PBEsol predicts that ordered In0.6Ga0.4P0.6As0.4 in R3m (at 3 GPa) has a unit-cell parameter a of 4.035 Å, a c-axis lattice parameter of 49.67 Å, a density of 5.169 g/cc, an avg. NN distance r_NN of 2.455 Å, a shortest bond length from In to its first coordination sphere of 2.492 Å and a distance from In to its farthest first-shell neighbor of 2.537 Å.

PBE gives YCr4B4 in Ccce a unit-cell parameter a of 7.232 Å, a length of lattice vector b of 7.256 Å and a c-axis lattice parameter of 7.393 Å.